1. hexagonal WHfS2Te2 (P-6m2, #187): rev-vdW-DF2 density ρ 8.060 g/cm³, mean distance to the closest neighbouring atom 2.651 Å, cell parameter a 3.521 Å, cell parameter along the c axis 13.08 Å, mean bond length between the Hf site and its 6 nearest neighbours 2.566 Å
2. wurtzite BeSe (P63mc): HSE06 theoretical band gap Eg 4.11 eV [expt.: BeSe (F-43m): band gap 4.2 eV]